Simulation summary

formula & symmetry & theory & remark & result \\
\hline
In$_2$AlGaB$_2$N$_6$ & P1 & MACE-MPA-0 (machine-learned potential) & - & V/N 11 Å3/atom \\
Ta$_2$VCo$_2$Ru & C2/m & HSEsol & - & lowest ω$_{opt}$(Γ) (< 0 if imaginary) 84.94 1/cm \\
Mn$_5$Si & Cmmm & PBEsol & - & lowest ω$_{opt}$(Γ) (< 0 if imaginary) 120.3 1/cm \\
Ti$_2$PdSi$_2$ & P4/mbm & PET-OMat-S (machine-learned potential) & - & V/N 15 Å3/atom \\
Al$_2$SnGeSe$_3$S & Cm & HISS & - & calculated band-gap energy 0.0 eV \\
Zr$_2$PtS$_2$Se$_4$ & P3m1 & rVV10 & without LO-TO splitting & top zone-centre optical mode 299 1/cm \\
NiZnSi & P4$_2$/mmc & LDA & - & E$_{form}$ -0.2 eV per atom \\
BaPbSe$_2$ & R-3m & PET-OMat-S (machine-learned potential) & - & E$_{form}$ -1.3 eV per atom \\